Calculated properties

- orthorhombic CrGeON (Pmc2_1): DFT (r2SCAN) (remark: has imaginary modes; may be too low, without LO-TO splitting) highest phonon frequency 786 cm-1
- L21 Ni2TaGa: DFT (r2SCAN) highest phonon frequency 224 cm-1, mean phonon frequency 147 cm-1, Debye temperature of the mean phonon frequency 281 K, widest phonon gap 12 cm-1, zero point energy 27.3 meV/atom, isochoric specific heat at 298 K 0.259 J/(g K)
- tetragonal MgHgCd2S4 (I-42m): r²SCAN+rVV10 highest phonon frequency 375 cm-1, highest longitudinal phonon frequency at gamma 375 cm-1, mean phonon frequency 188 cm-1, Debye temperature of the mean phonon frequency 360 K, widest phonon gap 40 cm-1, zero point energy 34.9 meV/atom
- Ga2O3 (P63/mmc): DFT (r2SCAN) highest phonon frequency 803 cm-1, highest longitudinal phonon frequency at gamma 803 cm-1, mean phonon frequency 379 cm-1, Debye temperature of the mean phonon frequency 727 K, widest phonon gap 45 cm-1, zero point energy 70.4 meV/atom; vs expt.: Ga2O3 (C2/m): Debye temperature = 738 K